Calculated properties

Crystal; Case; Method; Remark; Result
initially bare TiN(100), then modified (N replaced by 2 O: 2.8 per nm²); recoil ejection of TiO from the surface, kick along the outward normal to the group TiO as a whole, which has 3 Ti-N and 2 Ti-O bonds to the surface and whose Ti lies 1.64 Å below the highest atom, 0.71 nm² cell at 0 K, one trajectory after a recoil of 6.981 eV; r2SCAN molecular dynamics; -; "potential energy gained by the system at time 13.03 fs 1.03 eV; potential energy gained by the system at time 24.05 fs 2.37 eV; potential energy gained by the system at time 40.03 fs 3.90 eV; potential energy gained by the system at time 59.68 fs 5.02 eV; potential energy gained by the system at time 84.94 fs 5.74 eV; potential energy gained by the system at time 115.82 fs 5.97 eV"
bare Mo(110) slab; one impact of a neutral 25 eV F atom, normal incidence, impact parameters 0.87 Å to top-layer Mo and 0.84 Å to Mo at depth 2.1 Å, slab at 0 K, depth measured from the topmost host atom, positive inward; r2SCAN molecular dynamics; one trajectory, not a mean; "potential energy gained by the system at time 21.7 fs 2.30 eV; potential energy gained by the system at time 27.5 fs 5.14 eV; potential energy gained by the system at time 33.2 fs -1.35 eV; potential energy gained by the system at time 38.4 fs 0.13 eV; potential energy gained by the system at time 48.9 fs 4.32 eV; potential energy gained by the system at time 54.3 fs 5.56 eV"
bare Pt(111); one impact of a neutral 14.3 eV Xe atom, incident at 45° from the normal, on a line that passes 1.34 Å from Pt at the top and 1.03 Å from Pt at the top, slab at 0 K, depths below the host's highest atom, negative above it; r2SCAN molecular dynamics; one trajectory, not a mean; potential energy gained by the system at time 296.4 fs 3.07 eV
monolayer MoS2; one impact of a neutral 15 eV Ar atom, incidence: normal, aim offset: 0.1 Å from center of widest top-layer gap, impact parameters: 1.73 Å (S, top) and 1.87 Å (S, top), slab: 0 K, depth origin: highest host atom (negative = above); r2SCAN molecular dynamics; one trajectory, not a mean; "potential energy gained by the system at time 1.3 fs -0.02 eV; potential energy gained by the system at time 8.9 fs 0.14 eV; potential energy gained by the system at time 16.7 fs 1.13 eV; potential energy gained by the system at time 25 fs 4.43 eV; potential energy gained by the system at time 33.2 fs 8.49 eV; potential energy gained by the system at time 39 fs 10.12 eV"
graphite(0001); one impact of a neutral 14 eV Ar atom, incident at 60° from the normal, on a line that passes 1.62 Å from C at the top and 0.99 Å from C at the top, slab at 0 K, depths below the host's highest atom, negative above it; r2SCAN molecular dynamics; one trajectory, not a mean; "potential energy gained by the system at time 1.3 fs -0.03 eV; potential energy gained by the system at time 9.2 fs 0.01 eV; potential energy gained by the system at time 17.1 fs 0.15 eV; potential energy gained by the system at time 25.1 fs 0.62 eV; potential energy gained by the system at time 33.3 fs 1.63 eV; potential energy gained by the system at time 42 fs 2.49 eV"
α-quartz SiO2(0001) with 9.7 geminal silanols per nm²; recoil ejection of H from the surface, kick along the outward normal to the H atom, which has 1 H-O bond to the surface and is outermost, 1.44 nm² cell at 0 K, one trajectory after a recoil of 7.591 eV; r2SCAN molecular dynamics; -; "potential energy gained by the system at time 1.43 fs 0.57 eV; potential energy gained by the system at time 2.99 fs 2.43 eV; potential energy gained by the system at time 4.88 fs 4.19 eV; potential energy gained by the system at time 7.6 fs 5.09 eV; potential energy gained by the system at time 12.1 fs 5.55 eV; potential energy gained by the system at time 17.94 fs 5.76 eV"
H-passivated Si(111) (one H per top-layer Si); recoil ejection of SiH from the surface, 8.74 eV center-of-mass recoil of SiH along the outward normal, with its Si atom 1.50 Å below the highest atom and 3 Si-Si bonds to the substrate, cell area 1.15 nm², T = 0 K, one trajectory; r2SCAN molecular dynamics; -; potential energy gained by the system at time 110.43 fs 7.59 eV
(2×1)-reconstructed Si0.5Ge0.5(100) surface with every dimer atom capped by a single Cl; one impact of a neutral 25 eV Ar atom, incident along the normal, aimed at a point 0.1 Å from the middle of the widest gap between the top atoms, on a line that passes 1.85 Å from Ge 1.2 Å below the top and 0.23 Å from Ge 2.5 Å below the top, slab at 0 K, depths below the host's highest atom, negative above it; r2SCAN molecular dynamics; one trajectory, not a mean; "potential energy gained by the system at time 237.8 fs 12.27 eV; potential energy gained by the system at time 279.8 fs 10.58 eV; potential energy gained by the system at time 363.8 fs 10.37 eV"
bare W(100) slab; one impact of a neutral 15 eV He atom, normal incidence, impact parameters 0.77 Å to top-layer W and 1.23 Å to W at depth 1.5 Å, slab at 0 K, depth measured from the topmost host atom, positive inward; r2SCAN molecular dynamics; one trajectory, not a mean; "potential energy gained by the system at time 0.5 fs 0.03 eV; potential energy gained by the system at time 2.9 fs 0.12 eV; potential energy gained by the system at time 5.3 fs 0.32 eV; potential energy gained by the system at time 7.8 fs 1.21 eV; potential energy gained by the system at time 11.1 fs 9.76 eV; potential energy gained by the system at time 14.1 fs 3.25 eV"
initially bare monoclinic HfO2(-111), then modified (added HCl: 3.1 per nm²); recoil ejection of Cl from the surface, 6.016 eV Cl recoil perpendicular to and away from the surface, outermost site, 1 Cl–Hf surface bond, cell area 1.31 nm², 0 K, one run; r2SCAN molecular dynamics; the fragment may still share charge with the slab where its flight was stopped; "potential energy gained by the system at time 10.3 fs 0.75 eV; potential energy gained by the system at time 19.3 fs 1.55 eV; potential energy gained by the system at time 29.8 fs 2.28 eV; potential energy gained by the system at time 41.8 fs 2.81 eV; potential energy gained by the system at time 53.8 fs 3.18 eV"
monolayer WS2; recoil ejection of S from the surface, kick 25° from the outward normal at a random open azimuth to the S atom, which has 3 S-W bonds to the surface and is outermost, 1.39 nm² cell at 0 K, one trajectory after a recoil of 6.614 eV; r2SCAN molecular dynamics; -; "potential energy gained by the system at time 10.34 fs 1.82 eV; potential energy gained by the system at time 21.75 fs 4.04 eV; potential energy gained by the system at time 43.32 fs 5.78 eV; potential energy gained by the system at time 77.3 fs 6.10 eV; potential energy gained by the system at time 124.01 fs 6.20 eV; potential energy gained by the system at time 174.97 fs 6.13 eV"
bare Cu(111) slab; one impact of a neutral 50 eV Ar atom, incident perpendicular to a 0 K slab, targeted 0.1 Å from the uppermost Cu atom, undeflected path passing 0.10 Å from a top Cu atom and 1.36 Å from one 2.1 Å below the top, depths positive below and negative above the uppermost host atom; r2SCAN molecular dynamics; one trajectory, not a mean; "potential energy gained by the system at time 31.4 fs 12.29 eV; potential energy gained by the system at time 44.1 fs 10.66 eV; potential energy gained by the system at time 58.1 fs 21.08 eV; potential energy gained by the system at time 70.9 fs 18.80 eV; potential energy gained by the system at time 83.8 fs 21.78 eV; potential energy gained by the system at time 124.9 fs 26.92 eV"
bare Ru(0001) slab; one impact of a neutral 5 eV F atom, incident perpendicular to a 0 K slab, targeted 0.1 Å from the uppermost Ru atom, undeflected path passing 0.10 Å from a top Ru atom and 1.48 Å from one 2.0 Å below the top, depths positive below and negative above the uppermost host atom; r2SCAN molecular dynamics; "the total energy wasn't well conserved; one trajectory, not a mean"; "potential energy gained by the system at time 1.1 fs -2.01 eV; potential energy gained by the system at time 8.3 fs -3.43 eV; potential energy gained by the system at time 15 fs -3.11 eV; potential energy gained by the system at time 20.7 fs 3.74 eV; potential energy gained by the system at time 27.4 fs -3.73 eV; potential energy gained by the system at time 36.7 fs -1.21 eV"
rearranged form of fluorinated β-Ga2O3(010), with terminal F and bridging F; recoil ejection of F from the surface, kick along the outward normal to the F atom, which has 1 F-Ga bond to the surface and is outermost, 1.37 nm² cell at 0 K, one trajectory after a recoil of 5.731 eV; r2SCAN molecular dynamics; -; "potential energy gained by the system at time 7.49 fs 1.75 eV; potential energy gained by the system at time 17.21 fs 3.55 eV; potential energy gained by the system at time 31 fs 4.51 eV; potential energy gained by the system at time 48.72 fs 5.01 eV; potential energy gained by the system at time 69.72 fs 5.26 eV"
bare α-Al2O3(0001); recoil ejection of O from the surface, kick 25° from the outward normal at a random open azimuth to the O atom, which has 3 O-Al bonds to the surface and lies 0.14 Å below the highest atom, 1.37 nm² cell at 0 K, one trajectory after a recoil of 14.09 eV; r2SCAN molecular dynamics; -; "potential energy gained by the system at time 44.97 fs 9.19 eV; potential energy gained by the system at time 55.71 fs 10.26 eV; potential energy gained by the system at time 69.5 fs 10.89 eV; potential energy gained by the system at time 86.57 fs 10.98 eV"
(0001) surface of β-Si3N4 bearing 6.0 OH and 6.0 NH per nm²; recoil ejection of Si(OH) from the surface, recoil: 22.09 eV to whole Si(OH), direction: outward normal, Si-N bonds to surface: 3, depth of group's Si below highest atom: 1.31 Å, cell: 1.50 nm², temperature: 0 K, one trajectory; r2SCAN molecular dynamics; -; "potential energy gained by the system at time 59.42 fs 14.97 eV; potential energy gained by the system at time 72.65 fs 15.28 eV; potential energy gained by the system at time 87.98 fs 15.19 eV"